According to r2SCAN+rVV10, SrSc2Te4 in Cmcm has an effective electron mass in the a direction of 0.29 m₀, an electron m* (∥ b) of 0.82 m₀ and an effective electron mass in the c direction of 1.1 m₀.
According to r2SCAN+rVV10, C13H13FO4 in P21 has an electron m* (∥ b) of 2.0 m₀ and an electron effective mass in a direction tilted 2 degrees from the a axis of 6.2 m₀.
According to r2SCAN+rVV10, Fr2AuBr in R-3m has a me* (∥ ab) of 0.40 m₀ and an effective electron mass in the c direction of 0.34 m₀.
According to DFT-r2SCAN, CaMg14ZnO16 in Pmmm has an electron m* (∥ b) of 0.36 m₀, an effective electron mass in the a direction of 0.38 m₀ and an effective electron mass in the c direction of 0.38 m₀.
According to DFT-r2SCAN, Na5Hf2F13 in C2/m has an electron m* (∥ b) of 0.67 m₀, an electron effective mass at 11° from the c axis of 0.68 m₀ and a me* at 11° from the (100) plane normal of 0.74 m₀.
At the r2SCAN+rVV10 level, HgTe (mercury telluride) in Pnma shows an electron m* (∥ b) of 0.099 m₀, an effective electron mass in the c direction of 0.14 m₀ and an effective electron mass in the a direction of 0.63 m₀. Measurements on HgTe (F-43m) find an electron mass of 0.029 m_e (2e+15 carriers per cm³, bulk). Measurements on HgTe (zincblende, F-43m) find an electron mass of 0.028 m_e.
According to r2SCAN+rVV10, NaTl2InCl4 in P2/m has an electron effective mass at 4° from [10−1] of 0.39 m₀, an electron m* (∥ b) of 0.57 m₀ and an electron effective mass at 3° from [101] of 0.58 m₀.
According to r2SCAN+U, K2Ni2TeO6 in C2/m has an electron effective mass along a direction 5° from the reciprocal axis c* of 0.62 m₀ and an electron effective mass perpendicular to that direction of 0.48 m₀.
At the DFT-r2SCAN level, Na3MoO4Cl in P4/nmm shows a me* (∥ ab) of 2.7 m₀ and an effective electron mass in the c direction of 3.9 m₀.
At the r2SCAN+rVV10 level, Ag(NH3)I in P21/m shows an electron effective mass in a direction tilted 24 degrees from the a axis of 0.23 m₀, an electron effective mass at 4° from [101] of 0.31 m₀ and an electron m* (∥ b) of 0.54 m₀.
At the r2SCAN+rVV10 level, C17H15ClN2O5 in P-1 shows an effective electron mass at 9° to the b* axis of 42 m₀.
At the DFT-r2SCAN level, RbCo5S8 in C2/m shows an electron effective mass at 23° from [101] of 1.1 m₀, an electron m* (∥ b) of 1.8 m₀ and an electron effective mass at 17° from [10−1] of 22 m₀.
At the DFT-r2SCAN level, Al2O3 (alumina) in C2/c shows an electron effective mass along a direction 25° from the reciprocal axis c* of 0.44 m₀, an electron effective mass at 2° from [10−1] of 0.45 m₀ and an electron m* (∥ b) of 0.47 m₀.
According to r2SCAN+rVV10, Ca3La2UP6 in C2/m has an electron m* (∥ b) of 7.2 m₀, an effective electron mass in the c direction of 7.5 m₀ and an electron effective mass m* parallel to the reciprocal axis a* of 9.2 m₀.
According to DFT-r2SCAN, Sr3ZnON2 in P4/mmm has a me* (∥ ab) of 1.2 m₀ and an effective electron mass in the c direction of 1.0 m₀.
According to r2SCAN+rVV10, Li2TlPdBr6 in P-1 has an electron effective mass me* (23° off the b-axis) of 0.91 m₀, an electron effective mass at 29° from the c axis of 1.6 m₀ and a me* at 28° from the (100) plane normal of 7.9 m₀.
According to r2SCAN+rVV10, RbAsBr4 in Cmcm has an effective electron mass in the a direction of 0.054 m₀, an effective electron mass in the c direction of 2.0 m₀ and an electron m* (∥ b) of 18 m₀.
According to DFT-r2SCAN, KCo2Se3 in P21/m has an electron effective mass at 2° from the c axis of 5.8 m₀, an electron m* (∥ b) of 7.5 m₀ and a me* at 2° from the (100) plane normal of 28 m₀.
According to DFT-r2SCAN, YInWO6 in P42nm has a me* (∥ ab) of 2.8 m₀ and an effective electron mass in the c direction of 1.4 m₀.
According to DFT-r2SCAN, Ag5InF8 in C2/m has an electron m* (∥ b) of 0.44 m₀, an electron effective mass along a direction 10° from the reciprocal axis c* of 0.48 m₀ and an electron effective mass in a direction tilted 10 degrees from the a axis of 0.57 m₀.
According to r2SCAN+rVV10, LiYPaS4 in Imma has an effective electron mass in the a direction of 0.70 m₀, an effective electron mass in the c direction of 1.3 m₀ and an electron m* (∥ b) of 1.4 m₀.
At the r2SCAN+rVV10 level, C8H2Cu2O6 in R-3 shows a me* (∥ ab) of 43 m₀.
At the DFT-r2SCAN level, TiSnO4 in Cm shows a me* at 27° from the (100) plane normal of 1.1 m₀, an electron effective mass at 27° from the c axis of 1.7 m₀ and an electron m* (∥ b) of 2.0 m₀.
At the r2SCAN+rVV10 level, C12H16O7 in P-1 shows an electron effective mass at 10° from [1−10] of 5.6 m₀ and an electron effective mass at 15° from [110] of 20 m₀.
According to r2SCAN+rVV10, Ba3Bi2 in R-3c has a me* (∥ ab) of 0.25 m₀ and an effective electron mass in the c direction of 0.16 m₀.
At the r2SCAN+rVV10 level, Rb4Cd3Cl10 in I4/mmm shows a me* (∥ ab) of 0.32 m₀ and an effective electron mass in the c direction of 2.9 m₀.
According to r2SCAN+rVV10, Cs4GeSiS6 in Cm has an electron effective mass at 21° from [101] of 1.3 m₀, an electron m* (∥ b) of 2.6 m₀ and an electron effective mass along [10−1] of 8.2 m₀.
At the DFT-r2SCAN level, Li4US5 in I4/m shows an effective electron mass in the c direction of 50 m₀.
At the r2SCAN+rVV10 level, ZrBr4 in P2/c shows an effective electron mass in the c direction of 2.3 m₀, an electron effective mass m* parallel to the reciprocal axis a* of 4.6 m₀ and an electron m* (∥ b) of 7.1 m₀.
According to DFT-r2SCAN, LiCeBe2H8 in P-3 has a me* (∥ ab) of 34 m₀.
According to r2SCAN+U, Ni2InSbO6 in R3 has a me* (∥ ab) of 0.31 m₀ and an effective electron mass in the c direction of 0.30 m₀.
At the r2SCAN+U+rVV10 level, V3IBr7 in Cm shows an effective electron mass in the a direction of 2.8 m₀ and an electron m* (∥ b) of 9.9 m₀.